Computed values

IrAlS (space group No. 31) by mBJ => calculated bandgap energy 0.8 eV